{"formula": "rhombohedral InGaZnO4", "sg": "R3m", "case": "-3% strain applied along the [11-20] axis", "xc": "DFT (PBEsol)", "volume per atom [Å^3/atom]": 11.6}
{"formula": "CsTlF3", "sg": "Fm-3m", "case": "+1% biaxial strain in the (001) plane", "xc": "PET-MAD-S 1.6 (machine-learned potential)", "volume per atom [Å^3/atom]": 22.2}
{"formula": "rhombohedral BaCaF4", "sg": "R-3m", "xc": "SevenNet-0 (machine-learned potential)", "volume per atom [Å^3/atom]": 17.4}
{"formula": "trigonal Ag2Al3", "sg": "P-3m1", "case": "-1.5% strain applied along the [0001] axis", "xc": "DFT (PBE)", "volume per atom [Å^3/atom]": 18.1}
{"formula": "hexagonal La2HfN2Se2", "sg": "P-6m2", "xc": "DFT (PBE)", "volume per atom [Å^3/atom]": 21.6}
{"formula": "ScAl3B2N6", "sg": "P3m1", "case": "at 16 GPa", "xc": "DFT (PBE)", "volume per atom [Å^3/atom]": 9.1}
{"formula": "trigonal WMo3S6Se2", "sg": "P3m1", "case": "+1% equibiaxial strain in (0001)", "xc": "GFN1-xTB (tight binding)", "remark": "doubtful: it relaxed to a cell whose proportions differ from the given one's by over 8%", "volume per atom [Å^3/atom]": 18.3}
{"formula": "orthorhombic HfZrTi2N4", "sg": "Pmmm", "xc": "DFT (PBE)", "volume per atom [Å^3/atom]": 10.9}